Formula & System & Theory & Remark & H–N separation at the saddle point for the bond that forms [Å] & O–H separation at the saddle point for the bond that breaks [Å] & Shorter of the two scissile nitrogen–hafnium bond distances at the transition state [Å] & Nitrogen–hafnium distance in the transition state for the longer of the two such bonds broken in the reaction [Å] & Lower bound on the imaginary frequency of the transition state [cm^-1] & Zero-point energy correction to the activation energy [eV] \\
\hline
a-HfO2 with an OH site density of 6.7 sites/nm² & reaction C6H4N3* + H* → benzotriazole at a full inhibitor layer of benzotriazole (bound by benzotriazole + OH* → C6H4N3* + H2O; 4.2 per nm²), 1.19 nm² cell & r²SCAN+rVV10 & one patch of a glass that a learned potential made & 1.27 & 1.22 & 2.39 & 3.07 & 761 & -0.09 \\